| compound | symmetry | case | method | remark | result |
|---|---|---|---|---|---|
| Cs2K2Ge3Ta2SiO15 | P1, triclinic | - | DFT-r2SCAN | - | modulus of elasticity in shear 25 GPa; Young's modulus of elasticity 65 GPa |
| Ti2CuHg | P4mm, tetragonal | - | DFT-r2SCAN | the magnetic order is undecided | min(E_non-FM) − EFM 0.0 meV per magnetic atom |
| CsSrHf6N9 | P312, trigonal | - | DFT-r2SCAN | - | modulus of elasticity in shear 73 GPa; Young's modulus of elasticity 188 GPa |
| La2LuGa4AlO12 | Ibca | - | DFT-r2SCAN | - | bulk modulus B 167 GPa |
| scandium monogermanide (ScGe) | Cmcm, orthorhombic | - | DFT-r2SCAN | - | modulus of elasticity in shear 64 GPa; Young's modulus of elasticity 158 GPa |
| barium orthotitanate (Ba2TiO4) | I4/mmm, tetragonal | - | the study of doping limits (r2SCAN, against HSE06's band edges) | - | p-type pinning energy relative to the VBM 0.86 eV; EC − EF at the n-type doping limit -1.23 eV |
| CsAgTe | Pmma, orthorhombic | - | DFT-HSE06 | - | computed band gap 2.19 eV |
| Mg3Ti4ReN8 | R-3m | - | DFT-r2SCAN | - | atomic volume 9.6 Å^3/atom |
| ScAl3O6 | Pna21, orthorhombic | - | PBE0 | - | ΔHf -3.28 eV per atom |
| Ti3IrO | Pnma, orthorhombic | (010) slab | DFT-r2SCAN | - | surface energy 2.02 J m-2 |
| gamma-bismuth triborate | - | - | r2SCAN+rVV10 | - | modulus of elasticity in shear 72 GPa; Young's modulus of elasticity 170 GPa |
| Mn2Si | I4/mmm, tetragonal | - | DFT-r2SCAN | - | computed band gap 0.00 eV |